We ran GGA-PBEsol on the (1 1 1) fluorite-type cobalt disilicide surface (Fm3̄m, cubic) (film thickness 15.3 Å) and found that its ⟨dNN⟩ is 2.295 angstrom, its extent of the slab's atomic coordinates along the surface normal is 13.66 angstrom and its shortest interatomic distance is 2.276 angstrom. When a neutral Cd-on-Sn antisite in CdZnSnO4 (Imma) (28-atom cell, from the pure elements) is calculated with GGA-PBEsol, the energy of formation is 4.41 eV. When SrZn₂Ag (P4/mmm, tetragonal) is calculated with GGA-PBEsol, the DOS near EF (about ±0.2 eV) is 0.529 states/eV per atom and the ⟨vF⟩ is 5.129 10⁵ m/s. We ran LDA on an isolated sheet of Ge₂WCrTe₆ (R3, rhombohedral) (1-layer-thick film) and found that its net magnetic moment μ is 0.27 μ_B/atom. We ran TPSS on WZrSb2Cl2 (P-6m2) and found that its DOS near EF (about ±0.4 eV) is 0.440 states/eV per atom. We ran rigid-ion Morse (force field) on MnNiTi₂O₆ (R3, rhombohedral) (remark: not the ground state) and found that its atomic volume is 10.5 Å3/atom. When the (1 0 0) WMo₃C₄ surface (Imm2, orthorhombic) (film thickness 5.8 Å) is calculated with r²SCAN, the DOS near EF (about ±0.2 eV) is 0.512 states/eV per atom. We ran GGA-PBE on the (112̄0) InAlSb₂ surface (R3m, rhombohedral) (film thickness 4.5 Å) and found that its ionization potential is 4.98 eV. We ran rSCAN on the (112̄0) CuPt-ordered In₂PAs surface (film thickness 8.4 Å) and found that its ionization potential is 5.36 eV. When rock-salt cadmium oxide is calculated with LAK, the DOS near EF (about ±0.4 eV) is 0.124 states/eV per atom. We ran HSE06@PBE on the (1 0 0) Ga₃P₂As surface (Imm2, orthorhombic) (film thickness 3.9 Å) and found that its computed band gap Eg is 2.44 eV. When Cu-site Zn (Zn(Cu)) in CsCuO₂ (Cmcm, orthorhombic) (Zn doping level: 25%) is calculated with B3LYP (remark: doubtful), the computed largest eigenvalue gap in the neighborhood of the Fermi level is 2.154 eV.